According to r2SCAN-D4//ωB97X-D3(BJ), the gas-phase dissociative electron attachment e⁻ + GaH2(NH2) → GaH(NH2)⁻ + H (remark: not checked against measurements) has a reaction threshold energy from thermochemistry at 0 K of 2.26 eV.
According to r2SCAN-D4//ωB97X-D3(BJ), the gas-phase dissociative ionization e⁻ + InCl3(NMe3) → InCl3 + NMe3⁺ + 2 e⁻ (remark: not checked against measurements) has a reaction threshold energy from thermochemistry at 0 K of 9.01 eV.
According to ωB97M-V//ωB97X-D3(BJ), the gas-phase dissociative ionization e⁻ + Ge(OH)(Me-amd) → Ge(OH) + Me-amd⁺ (rearranged) + 2 e⁻ (Me-amd: N,N'-dimethylacetamidinato) (remark: not checked against measurements) has a reaction threshold energy from thermochemistry at 0 K of 11.81 eV.
At the ωB97M-V//ωB97X-D3(BJ) level, the gas-phase dissociative electron attachment e⁻ + SnCl2(NCMe) → SnCl2⁻ + MeCN (NCMe: acetonitrile) (remark: not checked against measurements) shows a reaction threshold energy from thermochemistry at 0 K of -0.97 eV.
At the CCSD(T)//ωB97X-D3(BJ) level, the gas-phase ion-pair formation e⁻ + PH2(NEtMe) → PH2⁻ + NEtMe⁺ (rearranged) + e⁻ (remark: not checked against measurements) shows a reaction threshold energy from thermochemistry at 0 K of 6.78 eV.
At the CCSD(T)//ωB97X-D3(BJ) level, the gas-phase dissociative electron attachment e⁻ + SiMe3(nPr) → SiMe3 + nPr⁻ (remark: not checked against measurements) shows a reaction threshold energy from thermochemistry at 0 K of 3.84 eV.
According to ωB97M-V//ωB97X-D3(BJ), the gas-phase dissociative electron attachment e⁻ + Hmmp → CH3OCH2C(CH3)2 + OH⁻ (parent molecule: 1-methoxy-2-methyl-2-propanol) (remark: not checked against measurements) has a reaction threshold energy from thermochemistry at 0 K of 2.42 eV.
According to B2GP-PLYP-D3(BJ)//ωB97X-D3(BJ), the gas-phase dissociative ionization e⁻ + CF3CHFCF3 → CF3CHCF3⁺ (rearranged) + F + 2 e⁻ (parent molecule: 1,1,1,2,3,3,3-heptafluoropropane) (remark: this method's mean absolute error is over its lab check's limit) has a reaction threshold energy from thermochemistry at 0 K of 13.92 eV.
At the CCSD(T)//ωB97X-D3(BJ) level, the gas-phase dissociative electron attachment e⁻ + CMe → C + CH3⁻ (remark: not checked against measurements) shows a reaction threshold energy from thermochemistry at 0 K of 3.56 eV.
At the ωB97M-V//ωB97X-D3(BJ) level, the gas-phase dissociative ionization e⁻ + GeBr4 → GeBr3⁺ + Br + 2 e⁻ (remark: not checked against measurements) shows a reaction threshold energy from thermochemistry at 0 K of 11.10 eV.
According to CCSD(T)//ωB97X-D3(BJ), dissociative electron capture by gaseous Fe(CO)$_{4}$ to form the Fe(CO)$_{3}$⁻ anion and neutral CO (remark: not checked against measurements; a ground state's spin is unsure; spin-contaminated) has a reaction threshold energy from thermochemistry at 0 K of -0.14 eV.
According to ωB97M-V//ωB97X-D3(BJ), the electron-induced loss of a singly charged iodine cation from gas-phase SiH$_{3}$I leaving neutral SiH$_{3}$ and 2 free electrons (remark: not checked against measurements) has a reaction threshold energy from thermochemistry at 0 K of 13.43 eV.
At the ωB97M-V//ωB97X-D3(BJ) level, electron-induced dipolar dissociation (DD) of an isolated Ru(C$_{2}$H$_{4}$) molecule into [C$_{2}$H$_{4}$]⁺ and Ru⁻ (remark: not checked against measurements; an atom's spin-orbit lowering may be too small) shows a reaction threshold energy from thermochemistry at 0 K of 10.84 eV.
According to r2SCAN-D4//ωB97X-D3(BJ), the gas-phase dissociative electron attachment e⁻ + ZrCl3(OPh) → ZrCl2(OPh)⁻ + Cl (remark: not checked against measurements) has a reaction threshold energy from thermochemistry at 0 K of 3.93 eV.
According to ωB97M-V//ωB97X-D3(BJ), electron-impact cracking of AsFCl2 gas to AsCl2⁺ + F + 2e⁻ (remark: not checked against measurements) has a reaction threshold energy from thermochemistry at 0 K of 13.12 eV.
According to PBE0-D3(BJ)//ωB97X-D3(BJ), the gas-phase dissociative electron attachment e⁻ + GaMe2(NSi2H6) → GaMe2 + NSi2H6⁻ (remark: not checked against measurements) has a reaction threshold energy from thermochemistry at 0 K of 1.30 eV.